DFT results

compound  space group  system  method  remark  specific surface energy [J/m^2]
Ag2SiTe3  P21/c  (010) face, 10.9 Å thick layer  r2SCAN meta-GGA  -  0.23
Ga2Pd7Sc  I4/mmm  (100) face, 4.0 Å thick layer  HISS  doubtful: it includes the strain energy of another functional's geometry  1.49
Se3Sn2  Pnma  (010) face, 8.0 Å thick layer  SevenNet-l3i5 (machine-learned potential)  -  0.14
Au2BiY2  P4/mbm  (100) face, 11.8 Å thick layer  DFT (PBEsol)  -  1.18
Ti2TaGe6  C222  (001) surface, 20.2 Å film  HSE06 hybrid DFT  doubtful: it includes the strain energy of another functional's geometry  1.81
Cu2HgS2Se2Si  Fmm2  (110) face, 11.1 Å thick layer  PBEsol+D3(BJ)  doubtful: it includes the strain energy of another functional's geometry  0.93
KSbSr  P63/mmc  (11-20) face, 11.5 Å thick layer  HSE06 hybrid DFT  doubtful: it includes the strain energy of another functional's geometry  0.47
LaOPZn  P4/nmm  (101) face, 7.3 Å thick layer  DFT (PBEsol)  -  0.88